First-principles data

Y3Mg2VS8 in R-3m / r²SCAN / m_h (∥ ab): 8.3 m₀ / hole effective mass along c: 6.8 m₀
NpPbS4Tl2 in P2/m / r2SCAN+rVV10 / effective hole mass parallel to b: 0.26 m₀ / effective hole mass 2° away from the [101] direction: 0.30 m₀ / effective hole mass 6° away from the [10−1] direction: 1.9 m₀
Cs2S3Sn in C2/m / r2SCAN+rVV10 / effective hole mass parallel to b: 1.2 m₀ / valence-band hole effective mass at an angle of 9° to c: 4.5 m₀ / hole mass 9° off the bc-plane normal: 7.1 m₀
FrHoK2O8P2 in P-3m1 / r²SCAN / m_h (∥ ab): 6.9 m₀ / hole effective mass along c: 4.0 m₀
ordered SrTe0.2Se0.8 in I4/m / r2SCAN+rVV10 / m_h (∥ ab): 0.78 m₀ / hole effective mass along c: 0.86 m₀
BaO8V2Zr in P-3m1 / r²SCAN / m_h (∥ ab): 1.5 m₀
F7PSr in P-1 / r²SCAN / hole mass along the a-axis: 1.1 m₀
Li2S4SbTb in P2/m / r²SCAN / valence-band hole effective mass at an angle of 14° to c: 0.18 m₀ / hole mass 14° off the bc-plane normal: 0.68 m₀ / effective hole mass parallel to b: 1.0 m₀
CsTl in Fddd / r²SCAN / hole mass along the a-axis: 0.59 m₀ / effective hole mass parallel to b: 2.5 m₀ / hole effective mass along c: 14 m₀
C11H11NOS2 in P-1 / r2SCAN+rVV10 / effective hole mass 3° away from the [1−10] direction: 4.7 m₀ / effective hole mass 14° away from the [110] direction: 7.5 m₀ / m_h* (3° from c*): 40 m₀
SiO2 in P6222 / r²SCAN / m_h (∥ ab): 4.8 m₀ / hole effective mass along c: 2.3 m₀
AlCCl4CuO in P-1 / r2SCAN+rVV10 / effective hole mass 21° away from the [1−10] direction: 15 m₀ / valence-band hole effective mass at an angle of 18° to c: 20 m₀ / effective hole mass 5° away from the [110] direction: 46 m₀
BeK2MgP2 in Ibam / r2SCAN+rVV10 / hole effective mass along c: 0.54 m₀ / hole mass along the a-axis: 0.60 m₀ / effective hole mass parallel to b: 14 m₀
DyK3Pr2Te6 in C2/m / r2SCAN+rVV10 / hole mass along the a-axis: 0.40 m₀ / effective hole mass parallel to b: 0.40 m₀ / effective mass of holes along c*: 2.1 m₀
FeVO4·H2O in P-1 / r2SCAN+U / valence-band hole effective mass at an angle of 8° to c: 2.8 m₀ / hole effective mass m_h* at 3° from [010]: 9.1 m₀ / hole mass 2° off the bc-plane normal: 47 m₀
Bi2ClO4Sc in P4/mmm / r²SCAN / m_h (∥ ab): 0.94 m₀ / hole effective mass along c: 0.99 m₀
Na2Ni2S4Zr in P-1 / r²SCAN / hole effective mass m_h* at 19° from [010]: 0.30 m₀ / hole band mass in a direction inclined at 4° to [100]: 3.5 m₀
Cl8H2KNp in P-1 / r2SCAN+rVV10 / hole mass along the a-axis: 17 m₀
RaCoPoO6 in C2 / r2SCAN+U / effective hole mass 13° away from the [10−1] direction: 4.8 m₀ / effective hole mass parallel to b: 8.2 m₀ / effective hole mass 21° away from the [101] direction: 30 m₀
GdRb2Te4Y in P-3m1 / r2SCAN+rVV10 / m_h (∥ ab): 0.46 m₀
ordered Ba0.8Ca0.2ZrO3 in I-42m / r²SCAN / m_h (∥ ab): 3.2 m₀ / hole effective mass along c: 13 m₀
Ti(SeO3)2 in P21/c / r²SCAN / hole band mass in a direction inclined at 13° to [100]: 2.7 m₀ / effective hole mass parallel to b: 4.5 m₀ / m_h* (13° from c*): 6.1 m₀
CsKNbCl6 in P-31c / r2SCAN+rVV10 / m_h (∥ ab): 13 m₀ / hole effective mass along c: 8.4 m₀
CsLaMo2O8 in P-3m1 / r²SCAN / m_h (∥ ab): 5.2 m₀ / hole effective mass along c: 7.1 m₀